Simulation summary

A sheet of PtS2 (two layers, turned 180°, S over a deeper S) was studied in PET-MAD-S 1.6+D3(BJ) (machine-learned potential), where its interlayer binding energy of the bilayer equals 0.471 J/m^2.
Within PET-MAD-S 1.6+D3(BJ) (machine-learned potential), a two-dimensional (2D) nanosheet of Sc2 Se1 Te2 (2L, parallel, top-layer Te over bottom-layer Se) is found to have an interlayer binding energy of the bilayer of 0.220 J/m^2.
Within vdW-DF2, a sheet of TiS2 (two layers, turned 180°, S over Ti) is found to have an interlayer binding energy of the bilayer of 0.335 J/m^2.
Within SevenNet-l3i5+D3(BJ) (machine-learned potential), a two-dimensional (2D) nanosheet of Bi2 Te3 (2L, parallel, top-layer Te over bottom-layer Bi) is found to have an interlayer binding energy of the bilayer of 0.362 J/m^2.